Calculated properties

ordered PbSe0.5S0.5, atomically thin sheet; WC (remark: doubtful: it includes the strain energy of another functional's geometry); mixing enthalpy ΔH_mix with respect to PbSe and PbS in the same 2D structure 10.19 meV/atom
ordered PbSe0.625S0.375, atomically thin sheet; DFT-LDA (remark: doubtful: the cell and its end members may not have kept one structure); mixing enthalpy ΔH_mix with respect to PbSe and PbS in the same 2D structure 0.114 meV/atom
ordered PbSe0.125S0.875, atomically thin sheet; MACE-MPA-0 (machine-learned potential) (remark: doubtful: the cell and its end members may not have kept one structure); mixing enthalpy ΔH_mix with respect to PbSe and PbS in the same 2D structure 0.688 meV/atom